Calculated properties

formula; space group; system; method; conduction band minimum below the vacuum level [eV]
MgHg2Zn2Te5 (11-20) surface; R3m; 4.5 Å thick film; MS0; 3.42
SrGeF6; Fm-3m; (110) surface, 5.9 Å film; DFT (PBEsol); 3.01